Li$_2$Pd(OH)$_6$·2H$_2$O (space group P2$_1$/c) | r2SCAN+rVV10 | energy of formation: -1.19 eV per atom
lanthanum gallium oxide La$_2$Ga$_4$O$_9$ (space group Pbam) | r²SCAN | mean Bader basin volume (La): 20.1 Å³ | mean Bader basin volume (Ga): 7.9 Å³ | mean Bader basin volume (O): 14.0 Å³
Cl$_7$In$_3$Se (space group P3m1) | r2SCAN + SOC | valence spin splitting: 37 meV | conduction spin splitting: 0.00 meV | conduction spin splitting coefficient α: 0.10 eV Å
Ca$_2$Au$_4$ZnGa$_3$ intermetallic (space group P$\bar{4}$m2) | r²SCAN | states at Fermi level with spin-orbit coupling: 0.44 per eV per atom
Pd3Ga2 (space group R-3m) | r²SCAN | absorption of a small sphere in water (400 to 700 nm): 25 μm²/μm³ | absorption of a small sphere in water (700 to 1350 nm): 4.3 μm²/μm³
thallium copper palladium fluoride TlCuPdF$_5$ (space group Imma) | r²SCAN | energy of formation: -1.71 eV per atom
V$_6$MnAl intermetallic (space group Amm2) | r²SCAN | net moment: 0.03 μB per atom
ordered K$_2$CdSn$_{0.5}$Ge$_{0.5}$ (space group Amm2) | r²SCAN | shear modulus: 9.1 GPa | Young's modulus: 23.1 GPa | Poisson ratio: 0.26 | density: 3.32 g/cm³ | hydrostatic bulk modulus: 16.1 GPa | universal anisotropy index: 1.3
Li5ScSn6 (space group P2/m) | r²SCAN | nearest neighbours (Li–Sn): 2.94 Å | nearest neighbours (Sc–Sn): 3.08 Å
C$_{12}$H$_{10}$BrCuN$_6$ (space group P$\bar{1}$) | r2SCAN+rVV10 | mean Bader basin volume (Cu): 14.3 Å³ | mean Bader basin volume (C): 9.7 Å³ | mean Bader basin volume (N): 12.8 Å³ | mean Bader basin volume (H): 5.6 Å³ | mean Bader basin volume (Br): 39.0 Å³
RhTaO4 (space group Cmmm) | r²SCAN | interband onset: 1.42 eV | sunlight absorbed by an opaque piece: 75 % | daylight through a 10 nm film: 69 % | width of hyperbolic range: 0.00 eV | mean interband ε2 from 800 to 2500 nm: 0.40
InLa$_4$SeTe$_2$ (space group P2/m) | r2SCAN+rVV10 | resistivity times mean free path along worst axis: 33.7 ×10⁻¹⁶ Ω m²